DFT results

Cs2NiO2 [I4/mmm]
functional: r²SCAN+U+rVV10
mean phonon frequency (Cs): 64 cm-1
mean phonon frequency (Ni): 202 cm-1
mean phonon frequency (O): 334 cm-1

Sc2HfVO6 [R3]
functional: r²SCAN+U and HSE06
strongest infrared line: 418 cm-1
strongest infrared line's intensity: 2729 km/mol
total infrared intensity: 9909 km/mol
highest polar longitudinal frequency: 711 cm-1

1T-titanium disulfide [P-3m1], S 2p core electrons, reference: 2H-TaS2, in space group 194
functional: r2SCAN
binding energy from the valence band top: 160.73 eV
binding energy shift: -0.08 eV
initial state part of the shift: -0.15 eV
screening part of the shift: 0.07 eV

InGeNbO6 [P42nm]
functional: r2SCAN
remark: signs depend on the cell's orientation
Pockels coefficient (r33): 5.54 pm/V
Pockels coefficient (r51): -0.74 pm/V
Pockels coefficient (r13): 0.29 pm/V